DFT results

DFT (r2SCAN) predicts that Ni₂PdRu in P4/mmm, no. 123 (same cell size and shape as MnPdNi₂) has a magnetization M of 1.1 Bohr magnetons per atom.
DFT (r2SCAN) predicts that Ni₂PtSc in P4/mmm, no. 123 (P = 10 GPa) has a magnetization M of 0.2 Bohr magnetons per atom.
DFT (r2SCAN) gives FeIrRhGe in F-43m a magnetization M of 1.1 Bohr magnetons per atom.
DFT (LDA) gives NiLaO₂ in P4/mmm, no. 123 (biaxial ε∥ = -0.8%, (001) plane) a magnetization M of 0.0 Bohr magnetons per atom.
DFT (r2SCAN) gives Fe₄Y₄B₃C in I4mm, no. 107 a magnetization M of 0.5 Bohr magnetons per atom.
DFT-PBEsol predicts that Co₅AlTa₂ in C222, no. 21 (under uniaxial strain of +2.4% in the [100] direction, other dimensions fixed) has a magnetization M of 0.2 Bohr magnetons per atom.
DFT-PBEsol gives MnPbO3 in R-3 a magnetization M of 0.0 Bohr magnetons per atom.
DFT-PBEsol predicts that Fe₅V in P2/m, no. 10 (remark: doubtful) has a magnetization M of 1.5 Bohr magnetons per atom.
DFT (r2SCAN) gives CrRbS₂ in R3m, no. 160 a magnetization M of 0.8 Bohr magnetons per atom.
PBEsol+U gives H₄CuO₂Br₂ in C2/m, no. 12 (remark: not the ground state) a magnetization M of 0.1 Bohr magnetons per atom.
PBEsol+SOC gives Ga₄Mn in Im-3m, no. 229 (biaxial ε∥ = -1%, (111) plane) a magnetization M of 0.0 Bohr magnetons per atom.
WC predicts that Sc2MnAgC in P4/mmm (+1.5% uniaxial strain along [001]) has a magnetization M of 0.0 Bohr magnetons per atom.
DFT (LDA) predicts that V₄S₅Te₃ in P3m1, no. 156 has a magnetization M of 0.3 Bohr magnetons per atom.
hybrid DFT (HSE06) predicts that CsCl-type CoSi in Pm-3m has a magnetization M of 0.5 Bohr magnetons per atom.
PBEsol+SOC predicts that PdAuNiCr in Pmmm, no. 47 has a magnetization M of 0.8 Bohr magnetons per atom.
mBEEF predicts that rhombohedral LaFeO3 in R-3c (at 5 GPa) has a magnetization M of 0.9 Bohr magnetons per atom. In the lab, LaFeO3 (orthorhombic perovskite, Pnma) at ambient pressure shows a saturation moment per atom of 0.0088 μB (single crystal, in a saturating field, weak ferromagnetic moment of canted antiferromagnet, bulk).
MS-PBEl gives L10 PtCr in P4/mmm, no. 123 a magnetization M of 0.0 Bohr magnetons per atom.
PBEsol+SOC gives MnPtBr6 in R-3 (remark: not the ground state) a magnetization M of 0.6 Bohr magnetons per atom.
MGGAC predicts that UNBr in P4/nmm, no. 129 has a magnetization M of 0.7 Bohr magnetons per atom.
hybrid DFT (HSE06) gives CsCl-type CoTi (sheared by +4.5% between the [001] and [110] axes) a magnetization M of 0.5 Bohr magnetons per atom.
DFT (r2SCAN) predicts that BiRhMn in F-43m, no. 216 has a magnetization M of 1.3 Bohr magnetons per atom.
DFT-PBEsol gives SrCeHg2 in P4/mmm a magnetization M of 0.2 Bohr magnetons per atom.
hybrid DFT (HSE06) gives Cu₂EuSrAs₂ in P-3m1, no. 164 a magnetization M of 1.2 Bohr magnetons per atom.
DFT (r2SCAN) predicts that Ir₄EuSrGe₄ in Cmmm, no. 65 has a magnetization M of 0.7 Bohr magnetons per atom.
DFT (r2SCAN) predicts that CoRh₇ in Fm-3m, no. 225 (remark: not the ground state) has a magnetization M of 0.5 Bohr magnetons per atom.
DFT (r2SCAN) gives ScFeIn in I4mm a magnetization M of 0.5 Bohr magnetons per atom.
DFT-PBEsol gives TiCu3 in I4/mmm (on the lattice of TiAl3) a magnetization M of 0.1 Bohr magnetons per atom.
LAK predicts that GaInFeMn in Pmmm, no. 47 (biaxial ε∥ = -1%, (010) plane) has a magnetization M of 1.5 Bohr magnetons per atom.
TASK gives FeInB₂O₆ in R-3, no. 148 (uniaxial strain ∥ [11-20]: +1%) (remark: not the ground state) a magnetization M of 0.5 Bohr magnetons per atom.
DFT (LDA) predicts that Pt₄VMnMo₂ in Cmmm, no. 65 has a magnetization M of 0.3 Bohr magnetons per atom.
TM gives CaCo2Si2 in I4/mmm (on the lattice of CaAg2Si2) a magnetization M of 0.2 Bohr magnetons per atom.
rev-vdW-DF2 gives Pt₂CoHf in P4/mmm, no. 123 a magnetization M of 0.2 Bohr magnetons per atom.